First-principles data

ordered Mn$_4$OsSi$_{0.5}$Ge$_{0.5}$ (space group C2/m, #12) by r2SCAN → formation enthalpy 0.02 eV atom⁻¹